DFT results

compound	symmetry	case	theory	WF [eV]
triclinic Ca₈Al₃	P1̄, #2	(010) surface plane, Al-terminated, with 2 Ca beneath	r²SCAN	3.0
rhombohedral MgMnIn₄Se₈	R3m, #160	(0001) surface plane, In-terminated, with 4 Se beneath	r2SCAN+rVV10	6.2
Cu3Sn	Cmcm	(110) surface, ending in Sn over Cu and Cu	r²SCAN	4.5
orthorhombic YbCoC₂	Amm2, #38	(011) surface plane, terminated by half a plane of Yb, with C beneath	r²SCAN	2.4